1. As2Se3, sheet, +2.4% uniaxial strain in its plane, at right angles to a shortest lattice vector: PBE0@PBE electron affinity 4.08 eV
2. Al2CS (P3m1), -1.6% biaxial strain in the (11-20) plane: PBEsol+D3 energy relative to the unstrained cell 5.576 meV/atom, mean in-plane stress, positive in tension -3.731 GPa
3. orthorhombic zirconium monosilicide (Cmmm, orthorhombic), on the lattice of TiSi: PBE density of states within about 0.2 eV of the Fermi level 0.341 states/eV per atom, shear modulus (Hill average) 97.67 GPa, Young's modulus (Hill average) 259.3 GPa, Poisson's ratio (Hill average) 0.328, longitudinal speed of sound in a polycrystal 7.494 km/s, transverse speed of sound in a polycrystal 3.795 km/s
4. 10H-ZnS (P63mc), -3% uniaxial strain along [1-100], other dimensions held: PBEsol hole mass (harmonic mean over directions) 0.403 m_e, energy relative to the unstrained cell 7.929 meV/atom, uniaxial stress, positive in tension -4.036 GPa [lab value: unstrained ZnS (phase not stated): hole mass 0.59 m_e]
5. orthorhombic lithium manganese(III) oxide (Fddd, orthorhombic), -1.5% biaxial strain in the (001) plane: PBEsol net magnetic moment 0.00 μB per atom
6. orthorhombic Eu4MgN6Si2 (Fddd, orthorhombic): PBE+U lattice constant a 7.759 Å, lattice constant b 10.50 Å, lattice constant c 19.76 Å
7. orthorhombic Se4TaW (Pmmn, orthorhombic), +2% uniaxial strain along [001], other dimensions held: LDA (remark: doubtful) density of states within about 0.4 eV of the Fermi level 0.462 states/eV per atom
8. tetragonal CdPb2Sn3Te6 (P4/mmm, tetragonal), +1% uniaxial strain along [110], other dimensions held: MACE-MPA-0 (machine-learned potential) energy relative to the unstrained cell 0.873 meV/atom, uniaxial stress, positive in tension 0.829 GPa
9. tetragonal ISe8Ta2 (I422, tetragonal): PBE formation energy -0.55 eV per atom
10. rhombohedral CdCuSSe (R3m, rhombohedral), on the lattice of CdMnSSe: PW91 density of states within about 0.4 eV of the Fermi level 0.594 states/eV per atom
11. cubic lead titanate (Pm-3m, cubic): revPBE hole mass (harmonic mean over directions) 0.453 m_e
12. tetragonal NbTa (P4/mmm, tetragonal): PBE (remark: without LO-TO splitting) highest zone-center phonon frequency 182 cm⁻¹